Calculated properties

Crystal & Symmetry & System & Method & Result & measured \\
\hline
triclinic Li2Br3O2(ClO2) & P-1, no. 2 & - & hybrid DFT (HSE06) & calculated least direct gap 3.09 eV & - \\
orthorhombic Cs2LiVS4 & Fddd, no. 70 & - & DD-r2SCANH with spin-orbit coupling & excess of the least direct gap over the band gap by DD-r2SCANH 0.00 eV & - \\
monoclinic KSr2SbS4 & Cm, no. 8 & - & hybrid DFT (HSE06) & calculated band gap 2.17 eV & - \\
orthorhombic Sr3CaTl2N2 & Amm2, no. 38 & - & r2SCAN, from the optical spectrum & plasma energy of the free electrons 2.65 eV & - \\
rhombohedral TlSbPo2 & R-3m, no. 166 & - & r2SCAN+rVV10 & energy of formation -0.13 eV per atom & - \\
orthorhombic Ba2Sr & Cmcm, no. 63 & - & anisotropic Eliashberg theory in PBEsol & superconducting temperature by anisotropic Eliashberg theory 0.0 K & - \\
Sc2PtZn & Fm-3m & - & DFT (PBEsol) & volume 17.5 Å³ per atom & - \\
GeAsSe & Pnna & - & r2SCAN+rVV10 & density 4.88 g/cm³; energy above competing phases -23 meV/atom; cohesive energy 3.48 eV/atom & density = 5.03 g/cm³ (X-ray density, X-ray diffraction) \\
tetragonal ZnGa2SiP4 & I-42m, no. 121 & - & r2SCAN+rVV10 & lowest optical vibration at Γ 108 cm⁻¹; highest vibration at Γ, with the longitudinal shift 495 cm⁻¹ & - \\
phase III KNO3 & - & - & the Bethe-Salpeter equation (on r2SCAN's bands) & height of the lowest singlet exciton above the lowest triplet 414.4 meV; binding energy of the lowest singlet exciton by the Bethe-Salpeter equation 4.483 eV; height of the first bright exciton above the lowest singlet 3316 meV & - \\
Rb5Ag3Cr4O16 & P-3m1 & - & r2SCAN+rVV10 & net moment 0.00 μB per atom & - \\
rhombohedral Sr2Mg11Cd6 & R-3m, no. 166 & - & DFT (r2SCAN) & net moment 0.00 μB per atom & - \\
monoclinic NaYP2O7 & P21, no. 4 & - & hybrid DFT (HSE06) & calculated band gap 7.27 eV & - \\
tetragonal YSeS & P4/nmm, no. 129 & - & DFT (PBE) & density 5.16 g/cm³; energy above competing phases 52 meV/atom; cohesive energy 4.95 eV/atom; states at Fermi level 0.15 per eV per atom & - \\
hexagonal CaAu2 & P6/mmm, no. 191 & - & r2SCAN+rVV10 & density 10.91 g/cm³; energy above competing phases 20 meV/atom; cohesive energy 3.98 eV/atom; states at Fermi level 0.31 per eV per atom & - \\
Pd2AgH2 & I4/mmm & element: H & PBEsol, harmonic & lowest optical phonon at Γ (negative if imaginary) by PBEsol 91 cm⁻¹; highest phonon at Γ without the LO shift by PBEsol 528 cm⁻¹; lowest phonon among the waves that double the cell (negative if imaginary) by PBEsol 51 cm⁻¹; most imaginary phonon (negative, or 0 if there is none) by PBEsol 0 cm⁻¹; top of the phonon spectrum by PBEsol 684 cm⁻¹; mean phonon frequency by PBEsol 265 cm⁻¹ & - \\